Within HSE, a pair made of Ti incorporated on the Mg sublattice and N incorporated on the O sublattice in rock-salt magnesia (charge -1, spin 1, about C2 symmetry, nucleus: Mg with 1 N at 2.07 Å and 5 O at 2.13 to 2.15 Å, 2.93 Å from the atom with the most spin, mean of 2 alike) (remark: the isotropic part lacks core polarization) is found to have a magnesium-25 hyperfine interaction along the principal axis of weakest coupling of -0.26 MHz, a ²⁵Mg A-tensor eigenvalue ranked second by absolute value of -0.30 MHz and a largest-magnitude principal value of the ²⁵Mg hyperfine tensor of -0.74 MHz.